{"compound": "Mn3OF5", "space_group": "P-1", "method": "r2SCAN+U", "CBM effective mass [m_0]": 4.70}
{"compound": "CdPb2O2At2", "space_group": "C2/m", "method": "r2SCAN shifted to the HSE06 gap + spin-orbit coupling", "refractive index (589 nm, nearly ⊥ ab plane)": 2.83, "RI at 589 nm (along b)": 3.14, "refractive index for 589 nm light polarised at an angle of 4° to the a-axis": 3.50}
{"compound": "IrRhSr2O8", "space_group": "P-1", "method": "r2SCAN", "mh* (4° from b) [m_0]": 0.74, "effective mass of holes at an angle of 26° to [1−11] [m_0]": 4.9, "mh* (18° from c*) [m_0]": 11}
{"compound": "C12H16FNO5", "space_group": "P21", "method": "r2SCAN+rVV10", "distance to the convex hull [meV/atom]": 234, "atomization energy per atom [eV atom⁻¹]": 4.69, "mass density [g/cc]": 1.55}
{"compound": "Al2PdIrSr", "space_group": "P4/nmm", "method": "r2SCAN", "reflectivity at 450 nm [%]": 56, "reflectivity at 550 nm [%]": 57, "reflectivity at 633 nm [%]": 59, "reflectivity at 650 nm [%]": 61}
{"compound": "Fr2PuO5", "space_group": "P4/mmm", "method": "r2SCAN+rVV10", "effective hole mass parallel to the ab plane [m_0]": 2.8, "mh* (∥ c) [m_0]": 2.6}
{"compound": "Pt8Rh2Co", "space_group": "C2/m", "method": "r2SCAN", "absolute value of the spin moment μS at the Co site (SOC included) [Bohr magnetons]": 2.30, "absolute value of the spin moment μS at the Rh site (SOC included) [Bohr magnetons]": 0.71, "absolute value of the spin moment μS at the Pt site (SOC included) [Bohr magnetons]": 0.27, "total ms (with SOC) [μB per formula unit]": 5.69}
{"compound": "Ni3Nb2S8", "space_group": "Pbam", "method": "r2SCAN", "electron effective mass mn* (density of states) [m_0]": 2.0, "Nc at 300 K [cm⁻³]": 7.1e+19, "ΔE to next CB [eV]": 0.00, "effective mass (holes) [m_0]": 2.7, "DOS effective mass m*_DOS (holes) [m_0]": 4.9, "Nv at 300 K [cm⁻³]": 2.8e+20}